First-principles data

With r²SCAN, we obtain for BaGaAl in Cm an interband part of Im ε(ω) at a photon energy of 0.5 eV of 24, an interband part of Im ε(ω) at a photon energy of 0.75 eV of 24, an interband part of Im ε(ω) at a photon energy of 1 eV of 18, an interband part of Im ε(ω) at a photon energy of 1.25 eV of 18, an interband part of Im ε(ω) at a photon energy of 1.5 eV of 19 and an interband part of Im ε(ω) at a photon energy of 2 eV of 15.
With r²SCAN, we obtain for Ta2RhCu in P4mm a real relative permittivity (n² − k²) at 633 nm of 10 and a dielectric loss factor ε″ at 633 nm wavelength of 18.
With r²SCAN, we obtain for ZrNi4Zn3 in Pmma an avg. Bader vol. (Zr) of 12.8 Å³, an avg. Bader vol. (Ni) of 13.3 Å³ and an avg. Bader vol. (Zn) of 12.1 Å³.
With r2SCAN+rVV10, we obtain for Tl2NbBr2Cl4 in C2/m a maximum local spin magnetic moment μ_spin within a sphere of 0.61 μB.
With r²SCAN, we obtain for FeRhAu2 in P4mm a plasma energy of 5.74 eV, a square root of the mean-square Fermi velocity of 6.69 ×10⁵ m/s, a ρ0λ product of 11.7 ×10⁻¹⁶ Ω m², a plasma frequency along the direction where it is lowest of 5.70 eV, an ωp,max of 5.76 eV and a ρ0λ along the best axis of 10.7 ×10⁻¹⁶ Ω m².
Calculations on YZr5 in Cm with r²SCAN yield an average volume per atom of 24.6 Å³/atom.
With r²SCAN, we obtain for NiAsF in P2/m an average volume per atom of 14.3 Å³/atom.
With r2SCAN shifted to the HSE06 gap, we obtain for Ba(BrO3)2 in Fdd2 a lowest photon energy with direct absorption coefficient α_dir ≥ 1 μm⁻¹ of 6.28 eV, a calculated absorption threshold measured from the band-gap energy of 0.13 eV, a lowest photon energy with direct absorption coefficient α_dir ≥ 10 μm⁻¹ of 6.36 eV, a linear absorption coefficient (direct transitions, 589 nm) of 0.00 per μm and an ideal PCE at 0.5 μm absorber thickness (direct transitions only) of 0.0 %.
Calculations on Ni5AuAl4 in P4/mmm with r²SCAN yield a width of the hyperbolic frequency range of 0.00 eV and a mean imaginary part of the interband dielectric function from 800 to 2500 nm of 22.
With HSE06, we obtain for BaEu2PdO5 in P4/mbm a calculated direct band gap of 2.34 eV.
With r²SCAN, we obtain for In3Sn2 in R-3m a plasma energy of 9.30 eV, a square root of the mean-square Fermi velocity of 13.7 ×10⁵ m/s, a ρ0λ product of 8.10 ×10⁻¹⁶ Ω m², a plasma frequency along the direction where it is lowest of 8.99 eV, an ωp,max of 9.46 eV and a ρ0λ along the best axis of 7.73 ×10⁻¹⁶ Ω m².
Calculations on Sr3Co2TaO9 in C2 with r2SCAN+U yield a modulus of the tantalum nuclear quadrupole coupling e²Qq/h of 235 MHz and a highest Ta NQR frequency of 46.3 MHz.
With r²SCAN, we obtain for BaCaAuZn in Amm2 a plasma energy of 3.45 eV, a square root of the mean-square Fermi velocity of 4.57 ×10⁵ m/s, a ρ0λ product of 20.5 ×10⁻¹⁶ Ω m², a plasma frequency along the direction where it is lowest of 2.50 eV, an ωp,max of 4.00 eV and a ρ0λ along the best axis of 16.5 ×10⁻¹⁶ Ω m².
With r²SCAN, we obtain for YPt2Ge3 in C2/m a real relative permittivity (n² − k²) at 633 nm of 2.8 and a dielectric loss factor ε″ at 633 nm wavelength of 24.
Calculations on LaNiPdAl in P6_3mc with r²SCAN yield a density of electronic states at εF of 0.60 per eV per atom.
With r2SCAN+rVV10, we obtain for CsTlGeOSe2 in C2/m a modulus of the oxygen nuclear quadrupole coupling e²Qq/h of 5.63 MHz and a highest O NQR frequency of 1.50 MHz.
Calculations on Zr3CoNiRhAl3 in P-6 with r²SCAN yield a C11 of 229 GPa, a C12 of 80.0 GPa, a C13 of 133 GPa, a C33 of 178 GPa and a C44 of 97.2 GPa.
With r²SCAN, we obtain for Sc3ZrCo in C2/m a magnetic moment per atom of 0.02 μ_B/atom.
Calculations on tavorite Fe(SO4)F in C2/c with r2SCAN+U yield a splitting between the top valence band and the next same-spin band of 0.00 eV.
With HSE06, we obtain for KCuCrSe2S in P2_1/m a calculated Eg of 0.00 eV.
Calculations on Nb2MoTe4Se2 in R3m with r2SCAN+rVV10 yield a closest Mo–Se contact distance of 2.59 angstrom and a closest Nb–Te contact distance of 2.78 angstrom.
With r2SCAN+U+rVV10, we obtain for C4H6MnO5 in Pna2_1 a C44 of 27.3 GPa, a C55 of 9.6 GPa and a C66 of 16.1 GPa.
With r2SCAN+U, we obtain for CaFe3Si2O8(OH) in P21/c a closest H–O contact distance of 0.99 angstrom, a closest Si–O contact distance of 1.60 angstrom, a closest Fe–O contact distance of 1.96 angstrom and a closest Ca–O contact distance of 2.30 angstrom.
Calculations on Cr3Ni3Rh2 in Immm with r2SCAN+SOC yield a Rh orbital magnetic moment (spin quantization axis along a) of 0.009 μB and an orbital magnetic moment of rhodium with spins along the b axis of 0.008 μB.
With r2SCAN+SOC, we obtain for K3CaHP2O8 in C2/m a SOC-induced valence-band spin splitting of 0.00 meV, a linear-in-k valence-band spin-splitting parameter of 0.00 eV Å, a CB spin splitting of 0.00 meV and a conduction-band spin-splitting coefficient α of 0.00 eV Å.
With r2SCAN+rVV10, we obtain for NiSb2Se4 in C2/m a hole DOS effective mass of 3.1 m_e, an effective density of states at the valence band edge at 300 K of 1.3e+20 cm^-3 and a splitting between the top valence band and the next same-spin band of 0.09 eV.
With r²SCAN, we obtain for SrMg2CoH8 in P-3m1 an average volume per atom of 9.4 Å³/atom.
With r2SCAN+U+rVV10, we obtain for CsAgMoCl6 in P312 a basal-plane hole effective mass of 5.3 m_e and a c-axis hole effective mass of 13 m_e.
With r²SCAN, we obtain for MnNiAs in P-62m a manganese electric field gradient (Vzz) of 1.46 ×10²¹ V/m², an EFG asymmetry parameter η at the Mn site of 0.86, a modulus of the manganese nuclear quadrupole coupling e²Qq/h of 11.6 MHz, a highest Mn NQR frequency of 3.15 MHz, a nickel electric field gradient (Vzz) of 1.42 ×10²¹ V/m² and an EFG asymmetry parameter η at the Ni site of 0.03.
Calculations on SrMg2Au2Zn2 in R-3m with r²SCAN yield a ⟨q_Bader⟩(Sr) of 1.41 e, a ⟨q_Bader⟩(Mg) of 1.53 e, a ⟨q_Bader⟩(Au) of -2.07 e and a ⟨q_Bader⟩(Zn) of -0.17 e.
With r²SCAN, we obtain for Ca2Ag5Zn4 in Immm a closest Ag–Zn contact distance of 2.58 angstrom and a closest Ca–Zn contact distance of 3.07 angstrom.
With r²SCAN, we obtain for ThPtIn in P-62m a density of electronic states at εF of 0.41 per eV per atom.